r2SCAN meta-GGA run on InP, pair made of a substitutional carbon impurity at the phosphorus site and a phosphorus-on-indium antisite defect, charge -1, C3v symmetry, local vibrational mode: the 5th highest of 6, in a phonon gap finished: share of the mode's kinetic energy (on the defect's P) = 0.31, share of the mode's kinetic energy (on a P 2.69 Å from the defect's P, the highest in share of 3 such) = 0.10, share of the mode's kinetic energy (on the defect's C) = 0.09, share of the mode's kinetic energy (on a P 2.69 Å from the defect's P, the 2nd highest in share of 3 such) = 0.09, share of the mode's kinetic energy (on a P 2.69 Å from the defect's P, the 3rd highest in share of 3 such) = 0.09, share of the mode's kinetic energy (on an In 2.34 Å from the defect's C, the highest in share of 3 such) = 0.04
r2SCAN meta-GGA run on wurtzite GaN in P63mc, S on N's site next to a vacancy of Ga, charge -1, C1 but nearly Cs symmetry, local vibrational mode: the highest of 4, in a phonon gap finished: share of the mode's kinetic energy (on the defect's S) = 0.42, share of the mode's kinetic energy (on a nearby N, the higher in share of 2 such) = 0.15, share of the mode's kinetic energy (on a nearby N, the lower in share of 2 such) = 0.11, share of the mode's kinetic energy (on a Ga 2.24 Å from the defect's S) = 0.05, share of the mode's kinetic energy (on a Ga 2.26 Å from the defect's S) = 0.05, angle of the motion from the c axis (for the defect's S) = 33 degrees
r2SCAN meta-GGA run on GaAs, pair made of a substitutional copper impurity at the gallium site and lithium in an interstitial position, charge -1, C3v symmetry, local vibrational mode: the highest of 2, mainly a stretch of Cu-Li finished: share of the mode's kinetic energy (on the defect's Li) = 0.88, share of the mode's kinetic energy (on a Cu 2.40 Å from the defect's Li) = 0.07, angle of the motion from a ⟨111⟩ direction (for the defect's Li) = 0 degrees
r2SCAN meta-GGA run on 4H-SiC, pair made of a substitutional boron impurity at the silicon site and a carbon-on-silicon antisite defect, 4H polytype, charge 0, C1 symmetry, local vibrational mode: the 3rd highest of 5 found about its light atoms, mostly of atoms other than the defect's C and B, in a phonon gap (remark: further local modes may be missing) finished: share of the mode's kinetic energy (on a C 1.64 Å from the defect's B, the higher in share of 2 such) = 0.35, share of the mode's kinetic energy (on a C 1.64 Å from the defect's B, the lower in share of 2 such) = 0.12, share of the mode's kinetic energy (on a nearby C) = 0.06, share of the mode's kinetic energy (on a C 1.65 Å from the defect's B) = 0.04, share of the mode's kinetic energy (on the defect's B) = 0.04, share of the mode's kinetic energy (on a C 1.68 Å from the defect's C) = 0.03
r2SCAN meta-GGA run on zinc-blende AlAs in F-43m, Be on Al's site next to a vacancy of As, charge -1, Cs symmetry, local vibrational mode: the highest of 3 finished: share of the mode's kinetic energy (on the defect's Be) = 0.92, share of the mode's kinetic energy (on an As 2.22 Å from the defect's Be) = 0.04, angle of the motion from a ⟨111⟩ direction (for the defect's Be) = 19 degrees